Computed values

compound, space group, system, theory, electronic DOS in a window of about ±0.4 eV centered on the Fermi energy [states/eV per atom]
rhombohedral Ta2MoCo9, "R3m, #160", biaxially strained by +1.6% in the (0001) plane, revPBE, 0.980